Calculations on the Nb3Ag2Se6Te (010) surface (Amm2, orthorhombic) (slab thickness = 15.2 Å) with r2SCAN yield a surface energy of 0.77 J/m2. Calculations on the (11-20) surface of KAgF6 (R-3m) (7.7 Å film) with HSE06 yield a surface energy of 0.05 J/m2. Calculations on the CuRhScSi2 (100) surface (I-4m2, tetragonal) (slab thickness = 3.8 Å) with PET-OMAD-S (machine-learned potential) yield a surface energy of 1.77 J/m2. Calculations on the AgPdSr2 (010) surface (P2_1/m, monoclinic) (slab thickness = 9.2 Å) with HSE06 (remark: doubtful: it includes the strain energy of another functional's geometry) yield a surface energy of 0.59 J/m2. With r2SCAN+rVV10, we obtain for the (110) surface of BeZnSe2 (Pmn21) (10.2 Å film) (remark: doubtful: it includes the strain energy of another functional's geometry) a surface energy of 1.06 J/m2. Calculations on the chromium(II) bromide (001) surface (P4_2/mnm, tetragonal) (slab thickness = 9.4 Å) with vdW-DF2 (remark: doubtful: it includes the strain energy of another functional's geometry) yield a surface energy of 0.51 J/m2. Calculations on the Cu2Pt3W (110) surface (P4/mmm, tetragonal) (slab thickness = 7.8 Å) with MS-PBEl (remark: doubtful: it includes the strain energy of another functional's geometry) yield a surface energy of 2.39 J/m2. Calculations on the ordered In0.4Ga0.6P0.8As0.2 (010) surface (Cm, monoclinic) (slab thickness = 8.0 Å) with LDA (remark: doubtful: it includes the strain energy of another functional's geometry) yield a surface energy of 0.80 J/m2. With MACE-MPA-0 (machine-learned potential), we obtain for the Bi2CaO6 (11-20) surface (P-31m, trigonal) (slab thickness = 5.5 Å) a surface energy of 0.80 J/m2. Calculations on the (010) surface of Sc2Pt4AlGe (Amm2) (5.3 Å film) with MACE-MPA-0 (machine-learned potential) yield a surface energy of 1.57 J/m2. With MS-B86bl, we obtain for the (11-20) surface of CuAl3 (R-3m) (7.0 Å film) (remark: doubtful: it includes the strain energy of another functional's geometry) a surface energy of 1.08 J/m2. With HISS, we obtain for the Ni3Ba (11-20) surface (R-3m, rhombohedral) (slab thickness = 8.1 Å) (remark: doubtful: it includes the strain energy of another functional's geometry) a surface energy of 1.09 J/m2. With rMS-RPBEl, we obtain for the (001) surface of IrSb2 (P21/c) (9.1 Å film) (remark: doubtful: it includes the strain energy of another functional's geometry) a surface energy of 1.03 J/m2. With r2SCAN, we obtain for the Ga6LaCa2 (10-10) surface (P6/mmm, hexagonal) (slab thickness = 12.7 Å) a surface energy of 1.25 J/m2. With HSE06, we obtain for the Ag2KPSe4 (100) surface (I-42m, tetragonal) (slab thickness = 13.7 Å) a surface energy of 0.14 J/m2. With PET-OMAD-S (machine-learned potential), we obtain for the Pd3Pt2Y (0001) surface (R-3m, rhombohedral) (slab thickness = 21.1 Å) a surface energy of 1.42 J/m2.